{"formula": "Hf4AuC2As", "sg": "P-6m2", "xc": "hybrid DFT (HSE06)", "formation energy from the elements [eV atom⁻¹]": -0.93}